Simulation summary

1. amorphous InGaZnO4 (cooled at 3 K/ps), O atom (bonded to 1 In, 1 Ga and 1 Zn; 3.66 Å from the defect) at interstitial H (charge -1; as H on metal; nearest metals In at 1.8 Å, Ga at 2.7 Å, Zn at 2.9 Å, Ga at 2.9 Å and In at 2.9 Å): HSE06 on r²SCAN geometries (remark: such values missed their lab check; a learned potential made the glass; usually not the lowest form at this charge; includes a lasting rearrangement of the glass) ¹⁷O C_Q 5.88 MHz